We ran HISS on SnSi7 (No. 11) and found that its density of states within about 0.4 eV of the Fermi level is 0.091 states/eV per atom.
When a neutral O interstitial in Ta2W3MoN6 (Cm) (36-atom cell) is calculated with GGA-PBEsol, the density of states within about 0.4 eV of the Fermi level is 0.411 states/eV per atom.
When Sr substituting for Ca in CaGa4 (I4/mmm) (1 in 9) is calculated with BEEF-vdW, the density of states within about 0.4 eV of the Fermi level is 0.254 states/eV per atom.
We ran rVV10 on ZrSnSSe3 (P1) and found that its density of states within about 0.4 eV of the Fermi level is 0.328 states/eV per atom.